{"compound": "orthorhombic ScVO₄", "space_group": "Cmcm, #63", "method": "a search for surface states (r2SCAN)", "remark": "may differ on a face or cut of like energy", "theoretical surface Eg with a semi-local functional [eV]": 2.85}
{"compound": "monoclinic ordered In₀.₅Ga₀.₅Br₂", "space_group": "P2/c, #13", "method": "a search for surface states (r2SCAN+rVV10)", "remark": "may differ on a face or cut of like energy", "theoretical surface Eg with a semi-local functional [eV]": 2.95}
{"compound": "GaAl3N4", "space_group": "Pm", "method": "a search for surface states (r2SCAN)", "remark": "may differ on a face or cut of like energy", "theoretical surface Eg with a semi-local functional [eV]": 2.94}
{"compound": "CuZn2GaS4", "space_group": "I-42m", "method": "a search for surface states (r2SCAN+rVV10)", "remark": "may differ on a face or cut of like energy", "theoretical surface Eg with a semi-local functional [eV]": 1.76}
{"compound": "monoclinic ordered CdSiAs₀.₅P₁.₅", "space_group": "C2, #5", "method": "a search for surface states (r2SCAN)", "remark": "may differ on a face or cut of like energy", "theoretical surface Eg with a semi-local functional [eV]": 1.14}
{"compound": "monoclinic AgMg₂InS₄", "space_group": "Cm, #8", "method": "a search for surface states (r2SCAN+rVV10)", "remark": "may differ on a face or cut of like energy", "theoretical surface Eg with a semi-local functional [eV]": 1.04}